Crystal & Space group & Theory & Remark & Result \\
\hline
KTlPb2Br6 & R3 & PBEsol & - & hole mass (harmonic mean over directions) 0.406 m_e; shear modulus (Hill average) 4.86 GPa; Young's modulus (Hill average) 13.50 GPa; elastic constant C11 29.44 GPa; elastic constant C12 20.42 GPa \\
YLuAl2O6 & No. 148 & LDA & - & hole mass (harmonic mean over directions) 1.217 m_e \\
MgZn2STeSe & No. 5 & PBEsol & - & hole mass (harmonic mean over directions) 0.330 m_e; shear modulus (Hill average) 22.21 GPa; Young's modulus (Hill average) 58.90 GPa; highest zone-centre vibration of the computed cell 333.4 cm⁻¹; energy of mixing from MgZn2SSe2 and MgZn2STe2 in the Imm2 structure 7.083 meV/atom; Poisson's ratio (Hill average) 0.326 \\
ordered Si$_{0.25}$Ge$_{0.75}$S$_{1.5}$Se$_{0.5}$ & #1 & optB88-vdW & doubtful: it relaxed to a cell whose proportions differ from the given one's by over 8% & hole mass (harmonic mean over directions) 1.453 m_e \\
ordered Al$_2$Se$_{0.5}$S$_{2.5}$ & #1 & r²SCAN & - & hole mass (harmonic mean over directions) 1.567 m_e; highest zone-centre vibration of the computed cell 506.6 cm⁻¹; energy of mixing from Al2Se3 and Al2S3 in the Cc structure 1.587 meV/atom \\
Ag2CdZn3Al2S8 & P1 & r2SCAN+SOC & doubtful & hole mass (harmonic mean over directions) 0.803 m_e \\
LiAgAl$_2$Te$_4$ & #121 & r²SCAN & doubtful & hole mass (harmonic mean over directions) 0.440 m_e \\
NaCaLuF$_6$ & #143 & vdW-DF-cx & doubtful & hole mass (harmonic mean over directions) 6.551 m_e \\
HfPtSi & #216 & PBEsol & - & hole mass (harmonic mean over directions) 0.437 m_e; shear modulus (Hill average) 71.40 GPa; Young's modulus (Hill average) 188.8 GPa; energy relative to the Pnma structure 122.2 meV/atom; Poisson's ratio (Hill average) 0.322 \\
GaAsSiSe & #156 & LDA & doubtful: the gap is so narrow that the bands may be inverted & hole mass (harmonic mean over directions) 0.176 m_e \\
ordered In$_{0.6}$Ga$_{0.4}$N & #160 & r²SCAN & doubtful: the gap is so narrow that the bands may be inverted & hole mass (harmonic mean over directions) 0.136 m_e \\
Ca$_2$MgS$_3$ & #164 & PBEsol & - & hole mass (harmonic mean over directions) 0.499 m_e; shear modulus (Hill average) 42.47 GPa; Young's modulus (Hill average) 105.1 GPa; elastic constant C11 119.1 GPa; elastic constant C12 38.65 GPa \\
RaTe$_2$ & #15 & r²SCAN & - & hole mass (harmonic mean over directions) 1.137 m_e; highest zone-centre vibration of the computed cell 151.4 cm⁻¹ \\
ordered Rb$_{0.5}$K$_{0.5}$HCl$_2$ & #97 & r2SCAN-L & doubtful & hole mass (harmonic mean over directions) 1.548 m_e \\
In4AlP5 & Imm2 & HSE06 & - & hole mass (harmonic mean over directions) 0.245 m_e \\
Ba2SrCl6 & P-62m & LDA & - & hole mass (harmonic mean over directions) 1.072 m_e; shear modulus (Hill average) 21.67 GPa; Young's modulus (Hill average) 56.74 GPa; elastic constant C11 80.58 GPa; elastic constant C12 39.72 GPa \\
Cu$_2$CdGeS$_2$Se$_2$ & #42 & r2SCAN+rVV10 & - & hole mass (harmonic mean over directions) 0.315 m_e \\
KCaAs & #129 & PBEsol & doubtful & hole mass (harmonic mean over directions) 1.585 m_e \\
ZnGa4As4S & R3m & PBEsol & - & hole mass (harmonic mean over directions) 0.105 m_e; shear modulus (Hill average) 41.41 GPa; Young's modulus (Hill average) 103.8 GPa; elastic constant C11 133.6 GPa; elastic constant C12 42.25 GPa \\
ordered MgAl$_{0.5}$Ga$_{1.5}$O$_4$ & #166 & r²SCAN & - & hole mass (harmonic mean over directions) 1.433 m_e; shear modulus (Hill average) 90.25 GPa; Young's modulus (Hill average) 233.7 GPa; elastic constant C11 337.6 GPa; elastic constant C12 132.9 GPa \\
ordered Mg$_{0.25}$Hg$_{0.25}$Zn$_{0.5}$Te$_{0.5}$Se$_{0.5}$ & #5 & HSE06 & - & hole mass (harmonic mean over directions) 0.314 m_e; shear modulus (Hill average) 19.92 GPa; Young's modulus (Hill average) 52.52 GPa; highest zone-centre vibration of the computed cell 291.9 cm⁻¹; energy of mixing from MgHgZn2Se4 and MgHgZn2Te4 in the I-42m structure 9.943 meV/atom; Poisson's ratio (Hill average) 0.318 \\
ordered Sc$_{0.25}$Ga$_{0.25}$Al$_{0.5}$N & #99 & r²SCAN & - & hole mass (harmonic mean over directions) 0.352 m_e \\
Na$_2$SrPbBr$_6$ & #146 & TASK & doubtful & hole mass (harmonic mean over directions) 3.128 m_e \\
KNa$_2$CdH$_5$ & #71 & r²SCAN & - & hole mass (harmonic mean over directions) 0.506 m_e \\
ordered Sc$_{0.5}$Al$_{0.5}$BN$_2$ & #6 & AM05 & - & hole mass (harmonic mean over directions) 1.295 m_e \\
HfHgS2 & P3m1 & TASK & - & hole mass (harmonic mean over directions) 0.862 m_e \\
LiSb$_3$O$_4$I$_2$ & #38 & PBEsol+D3 & - & hole mass (harmonic mean over directions) 0.949 m_e \\
MgCd2HgTe4 & Amm2 & r²SCAN & - & hole mass (harmonic mean over directions) 0.207 m_e \\
Pb3PtS7Te & R3m & r²SCAN & doubtful & hole mass (harmonic mean over directions) 1.819 m_e \\
BaGe$_2$F$_6$ & #71 & optB88-vdW & - & hole mass (harmonic mean over directions) 2.041 m_e \\
LiBa$_4$AuC$_2$O$_{10}$ & #121 & r²SCAN & - & hole mass (harmonic mean over directions) 4.569 m_e \\
Pd$_3$Nb$_2$O$_8$ & #2 & HSE06 & doubtful & hole mass (harmonic mean over directions) 1.615 m_e \\